Relaxed structures from a DFT study of a free-standing (110) film of 4 cation layers cut from rutile (P42/mnm) GeO2; 2×1 cell, with 1 × (3 O replaced by 2 N) on each face per 36 Å² cell

They can include metastable forms, forms that only their symmetry keeps from distorting, and reference structures, such as a clean host or a free molecule. Many lattices were held, and may come from another functional. Learned potentials proposed many of the starting structures, and made any amorphous part.

A film (16 Ge, 4 N and 26 O atoms), relaxed in r2SCAN+rVV10:
46
Lattice="5.7493 0 0 0 6.2284 0 0 0 25.8" pbc="T T F"
O 0.004 3.107 6.991
N 1.478 1.123 7.899
N 4.279 5.091 7.901
O 4.278 1.309 8.097
O 1.479 4.904 8.098
Ge 1.316 2.987 8.219
Ge 4.442 3.226 8.219
Ge 0.004 6.221 8.199
Ge 2.878 6.222 8.283
O 2.878 3.106 9.295
O 0.004 3.106 9.516
O 0.003 6.223 10.123
O 2.878 6.223 10.157
O 1.449 1.9 11.33
O 4.306 1.899 11.343
Ge 2.878 3.109 11.307
O 1.449 4.319 11.341
O 4.307 4.318 11.329
Ge 1.445 6.222 11.346
Ge 4.31 6.225 11.346
Ge 0.003 3.11 11.365
O 0.003 6.223 12.549
O 2.878 6.223 12.569
O 2.878 3.11 13.231
O 0.003 3.11 13.25
Ge 0.003 6.224 14.434
O 1.449 1.205 14.458
O 4.306 1.204 14.47
Ge 1.445 3.109 14.453
Ge 4.31 3.112 14.453
O 1.449 5.015 14.471
O 4.306 5.014 14.458
Ge 2.878 6.224 14.492
O 2.878 3.109 15.644
O 0.003 3.109 15.677
O 0.004 6.222 16.284
O 2.878 6.222 16.506
Ge 2.879 3.109 17.517
Ge 4.441 0.114 17.581
Ge 0.004 3.108 17.6
Ge 1.316 6.103 17.581
O 1.479 1.792 17.702
O 4.278 4.425 17.703
N 4.279 1.978 17.9
N 1.478 4.239 17.901
O 0.004 6.223 18.809

A film (16 Ge, 4 N and 26 O atoms), relaxed in r2SCAN+rVV10:
46
Lattice="5.7493 0 0 0 6.2284 0 0 0 25.8" pbc="T T F"
O 2.965 3.198 7.022
N 1.412 1.21 7.805
O 4.339 5.147 7.916
O 4.316 1.245 8.021
O 1.424 5.013 7.954
Ge 2.839 0.073 8.176
Ge 1.555 3.059 8.211
Ge 0.029 0.076 8.272
Ge 4.223 3.174 8.277
N 0.009 3.188 9.215
O 2.872 3.164 9.501
O 2.871 6.224 10.052
O 5.744 6.227 10.104
Ge 5.746 3.132 11.136
Ge 1.442 0.008 11.325
Ge 4.298 0.011 11.326
O 1.431 1.907 11.281
O 4.309 1.907 11.289
O 1.431 4.344 11.33
O 4.309 4.344 11.323
Ge 2.869 3.125 11.37
O 2.87 0.021 12.515
O 5.745 0.02 12.514
O 2.869 3.101 13.212
O 5.744 3.104 13.197
O 1.444 1.203 14.43
O 4.295 1.202 14.442
Ge 1.415 3.109 14.408
Ge 4.324 3.112 14.408
O 1.445 5.019 14.421
O 4.294 5.019 14.409
Ge 5.745 6.226 14.392
Ge 2.87 6.226 14.491
O 2.869 3.116 15.595
O 5.744 3.115 15.651
O 5.743 6.21 16.247
O 2.869 6.213 16.472
Ge 4.434 0.109 17.548
Ge 2.869 3.105 17.466
Ge 1.303 6.096 17.548
Ge 5.744 3.104 17.569
O 1.47 1.785 17.661
O 4.268 4.421 17.674
N 4.268 1.973 17.858
N 1.47 4.233 17.868
O 5.744 6.22 18.778

A film (16 Ge, 4 N and 26 O atoms), relaxed in r2SCAN+rVV10:
46
Lattice="5.7493 0 0 0 6.2284 0 0 0 25.7" pbc="T T F"
O 0.092 3.183 6.977
N 4.29 1.191 7.751
O 4.301 4.994 7.915
O 1.467 5.127 7.877
O 1.445 1.226 7.961
Ge 5.717 0.056 8.132
Ge 2.907 0.059 8.218
Ge 4.431 3.04 8.165
Ge 1.353 3.154 8.229
N 2.886 3.162 9.175
O 0.001 3.139 9.451
O 0 6.22 10.01
O 2.872 6.221 10.05
Ge 2.874 3.123 11.107
O 1.433 1.898 11.249
O 4.313 1.898 11.242
Ge 1.439 0.004 11.276
Ge 4.307 0 11.275
Ge 5.747 3.117 11.314
O 1.431 4.337 11.268
O 4.315 4.337 11.273
O 2.874 0.008 12.473
O 5.748 0.01 12.458
O 2.874 3.11 13.124
O 5.748 3.108 13.171
Ge 2.874 0 14.413
Ge 5.748 0.001 14.354
O 1.445 1.207 14.37
O 4.302 1.206 14.382
Ge 1.451 3.112 14.353
Ge 4.295 3.116 14.353
O 1.445 5.022 14.374
O 4.302 5.021 14.363
O 2.874 3.117 15.553
O 5.748 3.116 15.58
O 5.749 6.226 16.199
O 2.874 6.227 16.416
Ge 2.874 3.114 17.426
Ge 4.437 0.119 17.495
Ge -0.001 3.114 17.499
Ge 1.311 6.108 17.495
O 1.475 1.796 17.611
O 4.273 4.431 17.614
N 4.275 1.984 17.807
N 1.473 4.243 17.809
O 0 0.001 18.723
